Simulation summary

* InLi₂RbCl₆ (R3̄, no. 148): HSEsol+SOC calculated smallest direct gap 5.343 eV, hole mass (harmonic mean over directions) 1.614 m_e
* ZrCu3 (P63/mmc), (0001) surface, 10.4 Å film: MS0 density of states within about 0.2 eV of the Fermi level 0.712 states/eV per atom